First-principles data

Within DFT-PBEsol, Rb2Cd2OSe2 (C2/m) is found to have a B0 of 26 GPa.

Within DFT-PBEsol, rhombohedral BaCaTi₂O₆ (R3) is found to have a B0 of 129 GPa.

Within DFT-PBEsol, cubic GaNbO₄ (F-43m) is found to have a B0 of 92 GPa.

Within Stillinger-Weber (force field), rhombohedral Cd₂Zn₅Se₇ (R3m) is found to have a B0 of 62 GPa.